{"formula": "hexagonal Ag2Cu3In", "sg": "P-62m", "xc": "PBEsol", "DOS within ~0.2 eV of EF [states/eV per atom]": 0.299, "Voigt–Reuss–Hill shear modulus [GPa]": 35.61, "polycrystalline Young's modulus (Hill) [GPa]": 97.67, "elastic tensor component C11 [GPa]": 171.9, "elastic tensor component C12 [GPa]": 121.9, "elastic tensor component C13 [GPa]": 85.18}
{"formula": "tetragonal HfPtPdCu", "sg": "I-4m2", "xc": "BEEF-vdW", "DOS within ~0.2 eV of EF [states/eV per atom]": 0.391, "mean Fermi speed [10⁵ m/s]": 5.298}
{"formula": "cubic TaRe", "sg": "Pm-3m", "case": "keeping the TaMn lattice", "xc": "vdW-DF3-opt2", "DOS within ~0.2 eV of EF [states/eV per atom]": 0.224, "mean Fermi speed [10⁵ m/s]": 10.07}
{"formula": "tetragonal CoNi2", "sg": "I4/mmm", "case": "-1% biaxial strain parallel to (001)", "xc": "LDA", "DOS within ~0.2 eV of EF [states/eV per atom]": 0.991, "mean Fermi speed [10⁵ m/s]": 3.429, "spin polarization near the Fermi level [%]": -69.27, "largest local magnetic moment (spin contribution) [μ_B]": 1.770}
{"formula": "rhombohedral Ti2NiAl3", "sg": "R-3m", "xc": "HSE06", "remark": "doubtful: a missing or small moment may come from starting with too little spin, or none", "DOS within ~0.2 eV of EF [states/eV per atom]": 0.575}
{"formula": "tetragonal Ni7Al", "sg": "I4/mmm", "case": "+1.5% biaxial strain parallel to (100)", "xc": "r²SCAN", "DOS within ~0.2 eV of EF [states/eV per atom]": 0.946, "spin polarization near the Fermi level [%]": -58.80, "largest local magnetic moment (spin contribution) [μ_B]": 0.758, "E_strain [meV atom⁻¹]": 3.439, "avg. in-plane stress (+ = tension) [GPa]": 3.324}
{"formula": "tetragonal ZnY2", "sg": "P4/mmm", "xc": "revTPSS", "DOS within ~0.2 eV of EF [states/eV per atom]": 1.221}
{"formula": "α-Ti", "sg": "P63/mmc", "case": "+1% uniaxial strain along [11-20]", "xc": "PBEsol", "DOS within ~0.2 eV of EF [states/eV per atom]": 1.137, "mean Fermi speed [10⁵ m/s]": 2.678, "E_strain [meV atom⁻¹]": 0.816, "tension-positive uniaxial stress [GPa]": 1.317}
{"formula": "tetragonal WTiSi2", "sg": "P4mm", "case": "keeping the WMoSi2 lattice", "xc": "LDA", "DOS within ~0.2 eV of EF [states/eV per atom]": 0.498, "mean Fermi speed [10⁵ m/s]": 4.851}
{"formula": "hexagonal W", "sg": "P6/mmm", "xc": "r2SCAN+SOC", "DOS within ~0.2 eV of EF [states/eV per atom]": 1.142, "mean Fermi speed [10⁵ m/s]": 3.067}
{"formula": "tetragonal ZrIr2Ga", "sg": "I4/mmm", "xc": "WC", "DOS within ~0.2 eV of EF [states/eV per atom]": 0.252, "mean Fermi speed [10⁵ m/s]": 8.083}
{"formula": "Be", "sg": "P63/mmc", "case": "+5.4% shear strain between [0001] and [11-20]", "xc": "WC", "DOS within ~0.2 eV of EF [states/eV per atom]": 0.070, "direction-averaged ωp [eV]": 5.748, "product of resistivity and electron mean free path, averaged over directions [10⁻¹⁶ Ω m²]": 18.77}
{"formula": "cubic CaMgAgY", "sg": "F-43m", "case": "uniaxial [110] strain of +1.2%", "xc": "HSE06", "DOS within ~0.2 eV of EF [states/eV per atom]": 0.635, "mean Fermi speed [10⁵ m/s]": 5.515, "E_strain [meV atom⁻¹]": 0.643, "tension-positive uniaxial stress [GPa]": 0.658}
{"formula": "monoclinic SnGe3C2", "sg": "Cm", "xc": "PBEsol+SOC", "DOS within ~0.2 eV of EF [states/eV per atom]": 0.293}
{"formula": "monoclinic Au2AgNiIn2", "sg": "C2", "case": "+1% biaxial strain parallel to (010)", "xc": "vdW-DF3-opt2", "DOS within ~0.2 eV of EF [states/eV per atom]": 0.432}
{"formula": "rhombohedral La2CoGa", "sg": "R3m", "xc": "r2SCAN+rVV10", "remark": "doubtful: the average over energy may be far from the value at the Fermi level itself, and can even change the other way", "DOS within ~0.2 eV of EF [states/eV per atom]": 0.669}